Simulation summary

Mo3NbS8 (Pmm2, orthorhombic), P on the S site (P(S)) (site 1 of 4), 1 in 16 by LDA => N(E) within ~0.4 eV of E_F 0.296 states/eV per atom
TiP-type zirconium monoarsenide (P63/mmc, hexagonal), P on the As site (P(As)) (site 1 of 2), 6.25% P by PBE => N(E) within ~0.4 eV of E_F 0.346 states/eV per atom
Sn3Ge2Si (P3m1, trigonal), As on the Si site (As(Si)), 1 in 4 by PBEsol => N(E) within ~0.4 eV of E_F 0.186 states/eV per atom
Pt2Mo-type Ni2V, Nb on the vanadium site (Nb(V)), under -0.5% of biaxial strain in the (100) plane, 11.1% Nb by PBEsol => N(E) within ~0.4 eV of E_F 0.848 states/eV per atom
PtRu2 (Immm, orthorhombic), neutral Ru antisite on the Pt site (Ru(Pt)), 27-atom cell by PBE => N(E) within ~0.4 eV of E_F 0.967 states/eV per atom
HfZrSe3Te (P3m1), neutral Hf vacancy, 24-atom cell by r2SCAN+D3(BJ) => N(E) within ~0.4 eV of E_F 0.192 states/eV per atom
Zr2Hf2N3 (R3m, rhombohedral), neutral Zr antisite on the Hf site (Zr(Hf)) (site 1 of 2), 28-atom cell by r²SCAN (remark: doubtful) => N(E) within ~0.4 eV of E_F 0.408 states/eV per atom
ZrMoS4 (P-6m2), neutral S vacancy (next to 3 Zr), 24-atom cell by PBE+D3(BJ) (remark: doubtful: the average over energy may be far from the value at the Fermi level itself, and can even change the other way) => N(E) within ~0.4 eV of E_F 0.294 states/eV per atom
ZrTa4C5 (C2/m) by LDA => N(E) within ~0.4 eV of E_F 0.297 states/eV per atom
ordered Hf0.5Ti0.5B2 (P6/mmm, hexagonal), Ag on the Ti site (Ag(Ti)), 1 in 4 by LDA => N(E) within ~0.4 eV of E_F 0.169 states/eV per atom
InGaBi2 (R3m), Se substituting for Bi (next to 3 Ga and 1 In), 25% Se by LAK => N(E) within ~0.4 eV of E_F 0.205 states/eV per atom
ZrSeTe (P-6m2, hexagonal) by LDA => N(E) within ~0.4 eV of E_F 0.542 states/eV per atom